r²SCAN gives Si on Hf's site in monoclinic HfO2 (space group P21/c) (net spin 0 μB at charge 0 and 1 μB at charge -1, in a metastable form at charge 0) (remark: this method missed its lab check) a (0/-1) charge transition level above the VBM of 3.85 eV and a (0/-1) charge transition level below the CBM of 0.73 eV.

dielectric-dependent range-separated hybrid r²SCAN predicts that interstitial N inside the layer in free-standing monolayer 2H-MoS2 (remark: the same atoms are lower as another defect; such values missed their lab check) has a (+1/0) charge transition level above the VBM of 0.41 eV, a (+1/0) charge transition level below the CBM of 2.34 eV, a vacuum-aligned ε(+1/0) of -6.25 eV, a (0/-1) charge transition level above the VBM of 1.96 eV, a (0/-1) charge transition level below the CBM of 0.79 eV and a vacuum-aligned ε(0/-1) of -4.70 eV.

r²SCAN with HSE06 band edges gives a B interstitial (B_i) in normal spinel Al2MgO4 (remark: a lower state may be missing; the host's gap may be too narrow) a (+1/0) charge transition level above the VBM of 5.28 eV, a (+1/0) charge transition level below the CBM of 1.91 eV, a (0/-1) charge transition level above the VBM of 5.85 eV and a (0/-1) charge transition level below the CBM of 1.33 eV.

DD-r²SCAN predicts that P substituting for O (PO) in sapphire (Al2O3) (total magnetic moment 1 μB for q = 0 and 0 μB for q = -1) has a (0/-1) charge transition level above the VBM of 5.50 eV and a (0/-1) charge transition level below the CBM of 4.65 eV.

r²SCAN+rVV10 with HSE06 band edges gives Sn substituting for S (SnS) in hexagonal CdS (remark: a charge may not be stable) a (+2/+1) charge transition level above the VBM of 1.20 eV, a (+2/+1) charge transition level below the CBM of 1.03 eV, a (+1/0) charge transition level above the VBM of 1.33 eV and a (+1/0) charge transition level below the CBM of 0.90 eV.

r²SCAN+rVV10 with HSE06 band edges predicts that Na substituting for As (NaAs) in monoclinic As2Se3 (space group No. 14) (4e site, 3-fold Se coordination, ⟨d⟩ = 2.42 Å) has a (0/-2) charge transition level above the VBM of 1.20 eV and a (0/-2) charge transition level below the CBM of 0.80 eV.

HSE predicts that Zn at a substitutional site (ZnSi) in diamond cubic Si (space group No. 227) (total magnetic moment 2 μB for q = 0 and 1 μB for q = -1) (remark: the spin is unsure) has a (0/-1) charge transition level above the VBM of 0.30 eV and a (0/-1) charge transition level below the CBM of 0.83 eV. Experimentally, Si (Fd-3m) has a defect level above the valence band of 0.32 eV (for Zn, deep acceptor) and a defect level below the conduction band of 0.55 eV (for Zn, acceptor, upper of two levels).

DD-RSH-CAM gives Ce on Si's site in α-quartz SiO2 (space group P3221) (remark: less sure for a partly filled d or f shell; the host's gap may be too wide; not checked against measurements) a (0/-1) charge transition level above the VBM of 6.87 eV, a (0/-1) charge transition level below the CBM of 4.05 eV, a (-1/-3) charge transition level above the VBM of 10.41 eV and a (-1/-3) charge transition level below the CBM of 0.51 eV.

HISS gives a Ta interstitial (Ta_i) in 4H-SiC (space group No. 186) (total magnetic moment 1 μB for q = 0 and 0 μB for q = -1) (remark: this method missed its lab check) a (0/-1) charge transition level above the VBM of 3.21 eV and a (0/-1) charge transition level below the CBM of 0.48 eV.

r²SCAN+rVV10 predicts that C on B's site beside C on N's site in free-standing monolayer h-BN (remark: such values missed their lab check) has a (+1/0) charge transition level above the VBM of -0.35 eV and a vacuum-aligned ε(+1/0) of -6.39 eV.

HSE predicts that N substituting for O (NO) in monoclinic Ga2O3 (O site, CN = 3 (Ga), d_avg = 1.87 Å, M = 1 μB (q = 0), 0 μB (q = -1), metastable at q = -1) has a (0/-1) charge transition level above the VBM of 2.96 eV and a (0/-1) charge transition level below the CBM of 1.25 eV. In the lab, Ga2O3 (β, C2/m) shows a defect level above the valence band of 0.165 eV (film, for N, acceptor).

r²SCAN+rVV10 + spin-orbit coupling predicts that CH on Se's site in free-standing monolayer 2H-MoSe2 (remark: a carrier spreads over the cell; such values missed their lab check) has a (0/-1) charge transition level above the VBM of 0.37 eV, a (0/-1) charge transition level below the CBM of 1.09 eV and a vacuum-aligned ε(0/-1) of -5.11 eV.

r²SCAN+rVV10 on r²SCAN geometries predicts that calcium interstitial in amorphous Si4O5N2 (cell average, taking the minimum-energy configuration from each cell) (remark: not checked against measurements; a learned potential made the glass) has a (+2/0) charge transition level above the VBM of 2.02 eV.

G0W0 from r²SCAN + r²SCAN relaxation energies gives N on O's site in cubic Y2O3 (space group Ia-3) (remark: the host's gap may be too narrow; not converged with the cell's size; not checked against measurements) a (0/-1) charge transition level above the VBM of 2.72 eV.

HSE predicts that Zr on Cu's site in Cu2O (space group Pn-3m) (remark: spin-orbit coupling matters here, and is left out; less sure for a partly filled d or f shell) has a (+3/+1) charge transition level above the VBM of 0.66 eV and a (+3/+1) charge transition level below the CBM of 1.37 eV.

HSE gives free-standing single layer of 1T-SnSe2 with one adsorbed antimony atom (remark: a shallow level, mostly set by the cell's size; depends on the cell's size; such values missed their lab check) a (+1/0) charge transition level above the VBM of 1.15 eV, a (+1/0) charge transition level below the CBM of 0.37 eV and a vacuum-aligned ε(+1/0) of -5.43 eV.

DD-r²SCAN predicts that an Ir interstitial (Ir_i) in wurtzite GaN (total magnetic moment 0 μB for q = +1 and 1 μB for q = 0) has a (+1/0) charge transition level above the VBM of 2.39 eV and a (+1/0) charge transition level below the CBM of 1.30 eV.

HSE gives interstitial P in gamma-InSe (space group R3m) (remark: a lower state may be missing; this method missed its lab check) a (+1/0) charge transition level above the VBM of 0.43 eV, a (+1/0) charge transition level below the CBM of 0.73 eV, a (0/-1) charge transition level above the VBM of 0.70 eV and a (0/-1) charge transition level below the CBM of 0.46 eV.

HISS gives a vacancy of P in zinc-blende InP (space group F-43m) (net spin 0 μB at charge +1 and 1 μB at charge 0) (remark: one charge is never the lowest (negative U); this method missed its lab check) a (+1/0) charge transition level above the VBM of 1.47 eV and a (+1/0) charge transition level below the CBM of 0.26 eV.

r²SCAN gives Ti substituting for Zr (TiZr) in monoclinic ZrO2 (space group No. 14) (ground-state structure at each charge state q) (remark: one charge would lose its carrier to a band; not checked against measurements) a (-1/-2) charge transition level above the VBM of 4.24 eV, a pressure dependence of the (-1/-2) level above EV, d(ET − EV)/dP of 29 meV/GPa and a pressure coefficient of EC − ε(-1/-2) of -28 meV/GPa.

HSE gives P substituting for Ti (PTi) in rutile (TiO2) (remark: the host's gap is unsure; this method missed its lab check) a (+1/0) charge transition level above the VBM of 2.98 eV and a (+1/0) charge transition level below the CBM of 0.43 eV.

r²SCAN+rVV10 with HSE06 band edges + a hydrogenic model with r²SCAN's band mass predicts that Ag substituting for Ge (AgGe) in alpha-GeTe (remark: spin-orbit coupling matters here, and is left out; less sure for a partly filled d or f shell; this method missed its lab check) has a (0/-1) charge transition level above the VBM of 0.00 eV and a (0/-1) charge transition level below the CBM of 0.72 eV.

dielectric-dependent range-separated hybrid r²SCAN gives Re on Mo's site beside a vacancy of Te in free-standing monolayer 2H-MoTe2 (remark: such values missed their lab check) a (+1/0) charge transition level above the VBM of 0.55 eV, a (+1/0) charge transition level below the CBM of 1.35 eV, a vacuum-aligned ε(+1/0) of -4.85 eV, a (0/-1) charge transition level above the VBM of 1.36 eV, a (0/-1) charge transition level below the CBM of 0.55 eV and a vacuum-aligned ε(0/-1) of -4.04 eV.

r²SCAN with HSE06 band edges + a polaron self-interaction correction predicts that Zn substituting for Si (ZnSi) in HfSiO4 (space group No. 141) (remark: may be too deep; the host's gap may be too narrow; the carriers probably lie mostly on the host's atoms) has a (-1/-2) charge transition level above the VBM of 2.27 eV and a (-1/-2) charge transition level below the CBM of 4.98 eV.